We ran r²SCAN+rVV10 on MnSbSe2I in C2/m and found that its principal component of the electric field gradient at the antimony site is -18.7 ×10²¹ V/m², its η of the EFG at Sb is 0.04, its unsigned quadrupole coupling constant (QCC) of Sb is 245 MHz, its highest ν_NQR(Sb) is 73.5 MHz, its principal component of the electric field gradient at the iodine site is -16.3 ×10²¹ V/m² and its η of the EFG at I is 0.06. We ran r²SCAN+rVV10 on Rb2HgBr3Cl in Immm and found that its principal component of the electric field gradient at the rubidium site is -0.91 ×10²¹ V/m², its η of the EFG at Rb is 0.46, its unsigned quadrupole coupling constant (QCC) of Rb is 2.93 MHz, its highest ν_NQR(Rb) is 1.52 MHz, its principal component of the electric field gradient at the chlorine site is 13.1 ×10²¹ V/m² and its η of the EFG at Cl is 0.16. We ran r2SCAN on Nd2O3 (neodymium oxide) in No. 206 and found that its principal component of the electric field gradient at the oxygen site is 1.25 ×10²¹ V/m², its η of the EFG at O is 0.80, its unsigned quadrupole coupling constant (QCC) of O is 0.771 MHz and its highest ν_NQR(O) is 0.211 MHz. When LaScIn2 intermetallic in No. 123 is calculated with r2SCAN, the principal component of the electric field gradient at the lanthanum site is -6.88 ×10²¹ V/m², the η of the EFG at La is 0.00, the unsigned quadrupole coupling constant (QCC) of La is 34.2 MHz, the highest ν_NQR(La) is 7.34 MHz, the principal component of the electric field gradient at the scandium site is 0.79 ×10²¹ V/m² and the η of the EFG at Sc is 0.00. When Ca5Pt4Ag intermetallic in No. 123 is calculated with r2SCAN, the principal component of the electric field gradient at the silver site is 1.56 ×10²¹ V/m² and the η of the EFG at Ag is 0.00. When Zr5CAs3 in No. 193 is calculated with r2SCAN, the principal component of the electric field gradient at the carbon site is -0.73 ×10²¹ V/m², the η of the EFG at C is 0.00, the principal component of the electric field gradient at the arsenic site is 8.15 ×10²¹ V/m², the η of the EFG at As is 0.69, the unsigned quadrupole coupling constant (QCC) of As is 61.3 MHz and the highest ν_NQR(As) is 33.0 MHz. We ran r2SCAN on La2NiAg intermetallic in No. 11 and found that its principal component of the electric field gradient at the nickel site is 4.07 ×10²¹ V/m², its η of the EFG at Ni is 0.35, its unsigned quadrupole coupling constant (QCC) of Ni is 15.9 MHz, its highest ν_NQR(Ni) is 8.13 MHz, its principal component of the electric field gradient at the silver site is 5.37 ×10²¹ V/m² and its η of the EFG at Ag is 0.46. We ran r2SCAN on Sc2NiPt in P4/mmm and found that its principal component of the electric field gradient at the scandium site is 1.27 ×10²¹ V/m², its η of the EFG at Sc is 0.51, its unsigned quadrupole coupling constant (QCC) of Sc is 6.76 MHz, its highest ν_NQR(Sc) is 1.41 MHz, its principal component of the electric field gradient at the nickel site is -0.12 ×10²¹ V/m² and its η of the EFG at Ni is 0.00. We ran r2SCAN on hexagonal GaP and found that its principal component of the electric field gradient at the gallium site is 0.25 ×10²¹ V/m², its η of the EFG at Ga is 0.00, its unsigned quadrupole coupling constant (QCC) of Ga is 1.04 MHz, its highest ν_NQR(Ga) is 0.522 MHz, its principal component of the electric field gradient at the phosphorus site is 0.43 ×10²¹ V/m² and its η of the EFG at P is 0.00. When FrCe2CuSe4 (francium cerium copper selenide) in No. 63 is calculated with r²SCAN+rVV10, the principal component of the electric field gradient at the francium site is -10.7 ×10²¹ V/m², the η of the EFG at Fr is 0.83, the principal component of the electric field gradient at the copper site is -2.40 ×10²¹ V/m², the η of the EFG at Cu is 0.41, the unsigned quadrupole coupling constant (QCC) of Cu is 12.8 MHz and the highest ν_NQR(Cu) is 6.57 MHz. When FrGd2F7 (francium gadolinium fluoride) in No. 65 is calculated with r2SCAN, the principal component of the electric field gradient at the francium site is -21.6 ×10²¹ V/m², the η of the EFG at Fr is 0.78, the principal component of the electric field gradient at the gadolinium site is 6.89 ×10²¹ V/m², the η of the EFG at Gd is 0.74, the unsigned quadrupole coupling constant (QCC) of Gd is 212 MHz and the highest ν_NQR(Gd) is 115 MHz. When RbNaS (rubidium sodium sulfide) in No. 129 is calculated with r²SCAN+rVV10, the principal component of the electric field gradient at the rubidium site is 0.98 ×10²¹ V/m², the η of the EFG at Rb is 0.00, the unsigned quadrupole coupling constant (QCC) of Rb is 3.17 MHz, the highest ν_NQR(Rb) is 1.59 MHz, the principal component of the electric field gradient at the sodium site is 0.26 ×10²¹ V/m² and the η of the EFG at Na is 0.00. When Ca6Ge2ON in Fm-3m is calculated with r2SCAN, the principal component of the electric field gradient at the calcium site is -6.93 ×10²¹ V/m², the η of the EFG at Ca is 0.00, the unsigned quadrupole coupling constant (QCC) of Ca is 6.83 MHz, the highest ν_NQR(Ca) is 1.46 MHz, the principal component of the electric field gradient at the germanium site is 0.00 ×10²¹ V/m² and the principal component of the electric field gradient at the oxygen site is 0.00 ×10²¹ V/m². When Sr5GaGe2 in I4/mcm is calculated with r2SCAN, the principal component of the electric field gradient at the gallium site is -7.09 ×10²¹ V/m², the η of the EFG at Ga is 0.00, the unsigned quadrupole coupling constant (QCC) of Ga is 29.3 MHz, the highest ν_NQR(Ga) is 14.7 MHz, the principal component of the electric field gradient at the germanium site is 10.3 ×10²¹ V/m² and the η of the EFG at Ge is 0.49. We ran r2SCAN on CrMnGaN (chromium manganese gallium nitride) in No. 164 and found that its principal component of the electric field gradient at the chromium site is 0.62 ×10²¹ V/m², its η of the EFG at Cr is 0.75, its unsigned quadrupole coupling constant (QCC) of Cr is 2.26 MHz, its highest ν_NQR(Cr) is 1.23 MHz, its principal component of the electric field gradient at the manganese site is 0.89 ×10²¹ V/m² and its η of the EFG at Mn is 0.58. When Fr2NpBr6 (francium neptunium bromide) in No. 225 is calculated with r²SCAN+U, the principal component of the electric field gradient at the francium site is 0.00 ×10²¹ V/m², the principal component of the electric field gradient at the bromine site is 8.32 ×10²¹ V/m², the η of the EFG at Br is 0.00, the unsigned quadrupole coupling constant (QCC) of Br is 62.1 MHz and the highest ν_NQR(Br) is 31.1 MHz. We ran r2SCAN on Sr3Pt3Zn intermetallic in No. 63 and found that its principal component of the electric field gradient at the zinc site is 9.46 ×10²¹ V/m², its η of the EFG at Zn is 0.66, its unsigned quadrupole coupling constant (QCC) of Zn is 27.9 MHz and its highest ν_NQR(Zn) is 7.80 MHz. We ran r2SCAN on RbNaRuO3 (rubidium sodium ruthenium oxide) in No. 15 and found that its principal component of the electric field gradient at the rubidium site is 5.57 ×10²¹ V/m², its η of the EFG at Rb is 0.66, its unsigned quadrupole coupling constant (QCC) of Rb is 18.0 MHz, its highest ν_NQR(Rb) is 9.61 MHz, its principal component of the electric field gradient at the sodium site is 0.54 ×10²¹ V/m² and its η of the EFG at Na is 0.88. When Zr4Cu2C in Fd-3m is calculated with r2SCAN, the principal component of the electric field gradient at the copper site is -1.08 ×10²¹ V/m², the η of the EFG at Cu is 0.00, the unsigned quadrupole coupling constant (QCC) of Cu is 5.73 MHz, the highest ν_NQR(Cu) is 2.87 MHz and the principal component of the electric field gradient at the carbon site is 0.00 ×10²¹ V/m². When Ba6IrGa in Pm is calculated with r2SCAN, the principal component of the electric field gradient at the gallium site is 8.20 ×10²¹ V/m², the η of the EFG at Ga is 0.80, the unsigned quadrupole coupling constant (QCC) of Ga is 33.9 MHz and the highest ν_NQR(Ga) is 18.7 MHz. When Nd3Ni2Sn7 intermetallic in No. 65 is calculated with r2SCAN, the principal component of the electric field gradient at the nickel site is -0.57 ×10²¹ V/m², the η of the EFG at Ni is 0.88, the unsigned quadrupole coupling constant (QCC) of Ni is 2.22 MHz and the highest ν_NQR(Ni) is 1.25 MHz. When CsCe2S6 (cesium cerium sulfide) in No. 38 is calculated with r²SCAN+rVV10, the principal component of the electric field gradient at the cesium site is -7.39 ×10²¹ V/m², the η of the EFG at Cs is 0.11, the unsigned quadrupole coupling constant (QCC) of Cs is 0.613 MHz and the highest ν_NQR(Cs) is 0.131 MHz. We ran r2SCAN on Sr3Ga2S6 in C2/c and found that its principal component of the electric field gradient at the gallium site is -5.29 ×10²¹ V/m², its η of the EFG at Ga is 0.98, its unsigned quadrupole coupling constant (QCC) of Ga is 21.9 MHz and its highest ν_NQR(Ga) is 12.6 MHz. We ran r2SCAN on Na2AgTiF8 in Cmmm and found that its principal component of the electric field gradient at the sodium site is -0.41 ×10²¹ V/m², its η of the EFG at Na is 0.53, its unsigned quadrupole coupling constant (QCC) of Na is 1.03 MHz, its highest ν_NQR(Na) is 0.536 MHz, its principal component of the electric field gradient at the silver site is 8.82 ×10²¹ V/m² and its η of the EFG at Ag is 0.51.